DFT-PBEsol predicts that a (110) film of GaAlGe (about 11 Å thick (on the ordered crystal's own axes), with Mg for the outermost Al) has an electronic density of states near the Fermi level (within about 0.2 eV) of 0.388 states/eV per atom. r2SCAN+rVV10 gives a (101)-oriented surface of IrNiSn4 in P4/mmm, #123 (7.2 Å film) (remark: doubtful) an electronic density of states near the Fermi level (within about 0.2 eV) of 0.360 states/eV per atom. r2SCAN+SOC gives TaNb2 in Cmmm, #65 an electronic density of states near the Fermi level (within about 0.2 eV) of 1.404 states/eV per atom. DFT-HSE06 predicts that a (001)-oriented surface of Ba4PtP in C2/c, #15 (12.7 Å film) has an electronic density of states near the Fermi level (within about 0.2 eV) of 0.706 states/eV per atom. DFT-PBEsol predicts that a (110)-oriented surface of ScAuZnAl in F-43m, #216 (4.5 Å film) has an electronic density of states near the Fermi level (within about 0.2 eV) of 0.873 states/eV per atom. DFT-PBEsol predicts that a (101)-oriented surface of Ta2VMo3 in P4/mmm, #123 (11.9 Å film) has an electronic density of states near the Fermi level (within about 0.2 eV) of 0.877 states/eV per atom. GAM gives the (11-20) surface of ScAgGa in P63/mmc (8.9 Å film) an electronic density of states near the Fermi level (within about 0.2 eV) of 0.772 states/eV per atom. DFT-HSE06 predicts that V5Ge in Cmmm, #65 has an electronic density of states near the Fermi level (within about 0.2 eV) of 0.533 states/eV per atom. DFT-HSE06 gives TiNbMo5 in Fmm2, #42 an electronic density of states near the Fermi level (within about 0.2 eV) of 0.644 states/eV per atom. DFT (LDA) predicts that the (001) surface of Au3InSb2 in I4/mmm (8.6 Å film) has an electronic density of states near the Fermi level (within about 0.2 eV) of 0.398 states/eV per atom. DFT-PBEsol predicts that Pt5Ni4 in C2/m, #12 has an electronic density of states near the Fermi level (within about 0.2 eV) of 1.599 states/eV per atom, a degree of spin polarisation around EF of -41.15 %, a G_VRH of 90.03 GPa, a VRH-averaged elastic modulus E of 241.4 GPa, a largest single-site spin moment (m_max) of 0.706 μB and a Poisson's ratio νH in the Hill approximation of 0.341. DFT-r2SCAN gives the (110) surface of Pd7SnP2 in Fmmm (7.9 Å film) an electronic density of states near the Fermi level (within about 0.2 eV) of 0.394 states/eV per atom. SCAN+rVV10 gives MgYSn2 in I4/mmm, #139 an electronic density of states near the Fermi level (within about 0.2 eV) of 0.436 states/eV per atom and an average vF of 6.919 10⁵ m/s. HISS gives a (100)-oriented surface of Ru2CoAl3 in P4/nmm, #129 (6.2 Å film) an electronic density of states near the Fermi level (within about 0.2 eV) of 0.259 states/eV per atom, a degree of spin polarisation around EF of 24.18 % and a largest single-site spin moment (m_max) of 1.783 μB. HSE12s gives a (100)-oriented film of V2MnPd8 (about 13 Å thick (on the ordered crystal's own axes), with Ag for the outermost Pd) an electronic density of states near the Fermi level (within about 0.2 eV) of 0.288 states/eV per atom, a degree of spin polarisation around EF of 3.12 % and a largest single-site spin moment (m_max) of 4.593 μB. WC gives a (001)-oriented surface of ScIrGa2 in P2_1/m, #11 (14.4 Å film) an electronic density of states near the Fermi level (within about 0.2 eV) of 0.584 states/eV per atom.